Calculated properties

Bi2 Ge1 Ni1 O6 in R3, rhombohedral by r2SCAN+U → Bi root mean square displacement (1D RMSD) at 298 K 0.079 angstrom, Ni root mean square displacement (1D RMSD) at 298 K 0.071 angstrom, Ge root mean square displacement (1D RMSD) at 298 K 0.064 angstrom, O root mean square displacement (1D RMSD) at 298 K 0.084 angstrom
Ag1 In1 S1 Se1 in Cc, monoclinic by r2SCAN+rVV10 → Ag root mean square displacement (1D RMSD) at 298 K 0.200 angstrom, In root mean square displacement (1D RMSD) at 298 K 0.131 angstrom, Se root mean square displacement (1D RMSD) at 298 K 0.139 angstrom, S root mean square displacement (1D RMSD) at 298 K 0.138 angstrom
Ag2 Ga1 In1 Se2 Te2 in C2, monoclinic by r2SCAN+rVV10 → Ag root mean square displacement (1D RMSD) at 298 K 0.196 angstrom, In root mean square displacement (1D RMSD) at 298 K 0.134 angstrom, Ga root mean square displacement (1D RMSD) at 298 K 0.126 angstrom, Te root mean square displacement (1D RMSD) at 298 K 0.135 angstrom, Se root mean square displacement (1D RMSD) at 298 K 0.138 angstrom
CdSnSbAs in Cc by r2SCAN+rVV10 → Cd root mean square displacement (1D RMSD) at 298 K 0.143 angstrom, Sn root mean square displacement (1D RMSD) at 298 K 0.114 angstrom, Sb root mean square displacement (1D RMSD) at 298 K 0.119 angstrom, As root mean square displacement (1D RMSD) at 298 K 0.116 angstrom
AgMgP2O7 in C2 by DFT-r2SCAN → Ag root mean square displacement (1D RMSD) at 298 K 0.097 angstrom, Mg root mean square displacement (1D RMSD) at 298 K 0.081 angstrom, P root mean square displacement (1D RMSD) at 298 K 0.066 angstrom, O root mean square displacement (1D RMSD) at 298 K 0.093 angstrom
Cd1 Cu2 S2 Se2 Si1 in C2, monoclinic by DFT-r2SCAN → Cu root mean square displacement (1D RMSD) at 298 K 0.132 angstrom, Cd root mean square displacement (1D RMSD) at 298 K 0.125 angstrom, Si root mean square displacement (1D RMSD) at 298 K 0.087 angstrom, Se root mean square displacement (1D RMSD) at 298 K 0.098 angstrom, S root mean square displacement (1D RMSD) at 298 K 0.098 angstrom
Cu2 Ge1 Hg1 S1 Te3 in Cm, monoclinic by r2SCAN+rVV10 → Cu root mean square displacement (1D RMSD) at 298 K 0.135 angstrom, Hg root mean square displacement (1D RMSD) at 298 K 0.153 angstrom, Ge root mean square displacement (1D RMSD) at 298 K 0.102 angstrom, Te root mean square displacement (1D RMSD) at 298 K 0.109 angstrom, S root mean square displacement (1D RMSD) at 298 K 0.108 angstrom
Ag2 Ba1 S4 Si1 in I222, orthorhombic by DFT-r2SCAN → Ag root mean square displacement (1D RMSD) at 298 K 0.179 angstrom, Ba root mean square displacement (1D RMSD) at 298 K 0.114 angstrom, Si root mean square displacement (1D RMSD) at 298 K 0.095 angstrom, S root mean square displacement (1D RMSD) at 298 K 0.111 angstrom
beta-K<sub>2</sub>Hg<sub>3</sub>Ge<sub>2</sub>S<sub>8</sub> by r2SCAN+rVV10 → K root mean square displacement (1D RMSD) at 298 K 0.157 angstrom, Hg root mean square displacement (1D RMSD) at 298 K 0.153 angstrom, Ge root mean square displacement (1D RMSD) at 298 K 0.112 angstrom, S root mean square displacement (1D RMSD) at 298 K 0.132 angstrom
rock-salt chromium(III) nitride by DFT-r2SCAN → Cr root mean square displacement (1D RMSD) at 298 K 0.051 angstrom, N root mean square displacement (1D RMSD) at 298 K 0.058 angstrom
In2 S2 Se2 Zn1 in P1, triclinic by r2SCAN+rVV10 → Zn root mean square displacement (1D RMSD) at 298 K 0.119 angstrom, In root mean square displacement (1D RMSD) at 298 K 0.114 angstrom, Se root mean square displacement (1D RMSD) at 298 K 0.110 angstrom, S root mean square displacement (1D RMSD) at 298 K 0.111 angstrom
F5 O1 V2 in P1, triclinic by r2SCAN+U → V root mean square displacement (1D RMSD) at 298 K 0.071 angstrom, O root mean square displacement (1D RMSD) at 298 K 0.095 angstrom, F root mean square displacement (1D RMSD) at 298 K 0.106 angstrom